Calculated properties

Th4Ni2C5 (Pmmm, no. 47) / DFT-r2SCAN / N(EF): 0.78 per eV per atom
MnFeCo2 (P4/mmm, no. 123) / DFT-r2SCAN / N(EF): 0.321 per eV per atom